Formula & Symmetry & Method & Result \\
\hline
Na2 O4 Rb1 Ta1 & #121 & r2SCAN & magnitude of the Na quadrupole coupling constant 4.93 MHz; position of the highest-frequency peak in the sodium NQR spectrum 2.47 MHz; zz component of the Ta electric-field-gradient tensor in its principal axis system -0.98 ×10²¹ V/m²; η$_{Q}$(Ta) 0.00; magnitude of the Ta quadrupole coupling constant 74.9 MHz; position of the highest-frequency peak in the tantalum NQR spectrum 16.0 MHz \\
Ga2 La1 Ni2 & #139 & r2SCAN & magnitude of the Ni quadrupole coupling constant 1.25 MHz; position of the highest-frequency peak in the nickel NQR spectrum 0.623 MHz; zz component of the Ga electric-field-gradient tensor in its principal axis system 4.37 ×10²¹ V/m²; η$_{Q}$(Ga) 0.00; magnitude of the Ga quadrupole coupling constant 18.1 MHz; position of the highest-frequency peak in the gallium NQR spectrum 9.03 MHz \\
F3 Nb2 O2 & #15 & r2SCAN & magnitude of the O quadrupole coupling constant 0.887 MHz; position of the highest-frequency peak in the oxygen NQR spectrum 0.256 MHz \\
Mg1 Ni1 O8 P2 Sr1 & #2 & r²SCAN+U & magnitude of the Mg quadrupole coupling constant 9.26 MHz; position of the highest-frequency peak in the magnesium NQR spectrum 2.60 MHz; zz component of the Ni electric-field-gradient tensor in its principal axis system 5.69 ×10²¹ V/m²; η$_{Q}$(Ni) 0.23; magnitude of the Ni quadrupole coupling constant 22.3 MHz; position of the highest-frequency peak in the nickel NQR spectrum 11.2 MHz \\
Cs2BeHfS4 & Fddd & r²SCAN+rVV10 & magnitude of the Be quadrupole coupling constant 0.085 MHz; position of the highest-frequency peak in the beryllium NQR spectrum 0.042 MHz; zz component of the Hf electric-field-gradient tensor in its principal axis system -18.2 ×10²¹ V/m²; η$_{Q}$(Hf) 0.14; magnitude of the Hf quadrupole coupling constant 1486 MHz; position of the highest-frequency peak in the hafnium NQR spectrum 318 MHz \\
Fr2CdS2 & Ibam & r²SCAN+rVV10 & magnitude of the S quadrupole coupling constant 10.6 MHz; position of the highest-frequency peak in the sulfur NQR spectrum 5.29 MHz \\
Mg1 O6 Os1 Yb2 & #148 & r2SCAN & magnitude of the O quadrupole coupling constant 3.31 MHz; position of the highest-frequency peak in the oxygen NQR spectrum 0.962 MHz \\
MoCrIr6 & P-6m2 & r2SCAN & magnitude of the Cr quadrupole coupling constant 1.33 MHz; position of the highest-frequency peak in the chromium NQR spectrum 0.666 MHz \\
Ca3Mg3In2 & P-62m & r2SCAN & magnitude of the Mg quadrupole coupling constant 7.95 MHz; position of the highest-frequency peak in the magnesium NQR spectrum 2.35 MHz; zz component of the In electric-field-gradient tensor in its principal axis system 4.96 ×10²¹ V/m²; η$_{Q}$(In) 0.00; magnitude of the In quadrupole coupling constant 92.6 MHz; position of the highest-frequency peak in the indium NQR spectrum 15.4 MHz \\
AlBr2Cl & Amm2 & r²SCAN+rVV10 & magnitude of the Cl quadrupole coupling constant 25.8 MHz; position of the highest-frequency peak in the chlorine NQR spectrum 12.9 MHz \\
Ca1 O6 Pt2 & #162 & r2SCAN & magnitude of the O quadrupole coupling constant 6.20 MHz; position of the highest-frequency peak in the oxygen NQR spectrum 1.73 MHz \\
Na2La(CO3)(PO4) & P21/m & r2SCAN & magnitude of the La quadrupole coupling constant 24.3 MHz; position of the highest-frequency peak in the lanthanum NQR spectrum 4.78 MHz; zz component of the C electric-field-gradient tensor in its principal axis system 3.21 ×10²¹ V/m²; η$_{Q}$(C) 0.27; zz component of the P electric-field-gradient tensor in its principal axis system -1.64 ×10²¹ V/m²; η$_{Q}$(P) 0.73 \\
Bi1 Ga1 In2 & #11 & r²SCAN+rVV10 & magnitude of the Bi quadrupole coupling constant 296 MHz; position of the highest-frequency peak in the bismuth NQR spectrum 49.0 MHz \\
Hf1 S1 Zr1 & #12 & r2SCAN & magnitude of the Zr quadrupole coupling constant 4.38 MHz; position of the highest-frequency peak in the zirconium NQR spectrum 1.25 MHz; zz component of the S electric-field-gradient tensor in its principal axis system 0.05 ×10²¹ V/m²; η$_{Q}$(S) 0.84; magnitude of the S quadrupole coupling constant 0.079 MHz; position of the highest-frequency peak in the sulfur NQR spectrum 0.044 MHz \\
NaEuPd2Sn4 & Amm2 & r2SCAN & magnitude of the Eu quadrupole coupling constant 169 MHz; position of the highest-frequency peak in the europium NQR spectrum 44.9 MHz \\
Ba3 I2 O5 Sc2 & #139 & r²SCAN+rVV10 & magnitude of the I quadrupole coupling constant 184 MHz; position of the highest-frequency peak in the iodine NQR spectrum 55.1 MHz \\
Ga4 Ge2 Mg3 & #189 & r2SCAN & magnitude of the Ge quadrupole coupling constant 31.3 MHz; position of the highest-frequency peak in the germanium NQR spectrum 5.21 MHz \\
As2 Sb1 Se6 & #15 & r²SCAN+rVV10 & magnitude of the As quadrupole coupling constant 68.0 MHz; position of the highest-frequency peak in the arsenic NQR spectrum 34.2 MHz \\
BaFe2OS2 & Pmmn & r2SCAN & magnitude of the S quadrupole coupling constant 6.09 MHz; position of the highest-frequency peak in the sulfur NQR spectrum 3.25 MHz \\
As1 La1 O1 Ru1 & #129 & r2SCAN & magnitude of the Ru quadrupole coupling constant 48.4 MHz; position of the highest-frequency peak in the ruthenium NQR spectrum 14.5 MHz; zz component of the As electric-field-gradient tensor in its principal axis system -5.45 ×10²¹ V/m²; η$_{Q}$(As) 0.00; magnitude of the As quadrupole coupling constant 41.0 MHz; position of the highest-frequency peak in the arsenic NQR spectrum 20.5 MHz \\
LaRu & Pnma & r2SCAN & magnitude of the Ru quadrupole coupling constant 49.3 MHz; position of the highest-frequency peak in the ruthenium NQR spectrum 14.7 MHz \\
Cl4 Co1 K1 Li1 & #11 & r²SCAN+U+rVV10 & magnitude of the Li quadrupole coupling constant 0.081 MHz; position of the highest-frequency peak in the lithium NQR spectrum 0.042 MHz; zz component of the Co electric-field-gradient tensor in its principal axis system -3.32 ×10²¹ V/m²; η$_{Q}$(Co) 0.10; magnitude of the Co quadrupole coupling constant 33.7 MHz; position of the highest-frequency peak in the cobalt NQR spectrum 7.22 MHz \\
B1 Ga1 H3 Na1 O10 P2 & #15 & r2SCAN & magnitude of the Ga quadrupole coupling constant 11.2 MHz; position of the highest-frequency peak in the gallium NQR spectrum 6.16 MHz; zz component of the B electric-field-gradient tensor in its principal axis system -0.21 ×10²¹ V/m²; η$_{Q}$(B) 0.45; magnitude of the B quadrupole coupling constant 0.203 MHz; position of the highest-frequency peak in the boron NQR spectrum 0.105 MHz \\
Na1 Nd1 S2 & #166 & r2SCAN & magnitude of the S quadrupole coupling constant 0.080 MHz; position of the highest-frequency peak in the sulfur NQR spectrum 0.040 MHz \\